NaSnS2 (R-3m): calculated and measured properties

Lattice constant a
- calculated, DFT (PBEsol): 3.849 Å
- calculated, r2SCAN meta-GGA: 3.872 Å
- lab: 3.69 Å (trigonal structure)